## cubic indium oxide, Mo(In)-Si(In) pair, charge +2, spin 1, on the In site with 6 O at a mean 2.19 Å and the In site with 6 O at a mean 2.19 Å, about C1 symmetry, nucleus: In with 6 O at 2.11 to 2.35 Å, 3.42 Å from the atom with the most spin
HSE06 hybrid DFT results
quadrupole coupling eQVzz/h of ¹¹⁵In: 219 MHz
field-gradient asymmetry η: 0.48
net spin on the atom (in its Voronoi cell): 0.007 electrons
net s spin on the atom (in its PAW sphere): 0.005 electrons
net p spin on the atom (in its PAW sphere): 0.002 electrons